Q: What does r2SCAN+rVV10 give for a 6-atom Mo cluster on the bare m-ZrO$_{2}$(-111) surface (putative global minimum, unreacted with the surface) (remark: this method missed its lab check; rests on an intact structure that is metastable against reacting with the surface)?
A: The binding energy per atom relative to isolated adatoms (positive = bound) is 2.43 eV and the dissociation energy for loss of one atom as an isolated adatom is 3.07 eV.

Task: estimate the rev-vdW-DF2 on r2SCAN+rVV10 geometries result for the reaction Si-O + NH3 → Si-NH2 + H-O of one molecule with one Si-O bond in non-crystalline Hf$_{2}$Si$_{2}$O$_{5}$N$_{2}$ (on average for 3 bonds taken as representative) (remark: barely checked against measurements; a learned potential made the glass; probably about 0.2 eV too low, to judge by coupled cluster on molecules; the search is unsure in glasses with a metal; a higher saddle may lie on the way; includes the molecule's move from another atom, where it may react more easily; at some sites a higher saddle may lie on the way).
Answer: activation energy E$_{a}$ from the lowest-energy pre-reaction state at the bond 1.90 eV